Calculated properties

* ordered YSc2In0.5Ga0.5N4 (Fmm2): PBEsol excess enthalpy over a mechanical mixture of Pmm2 YSc2InN4 and Pmm2 YSc2GaN4 -3.034 meV atom⁻¹, hole effective mass m_h* harmonically averaged over directions 0.372 m_0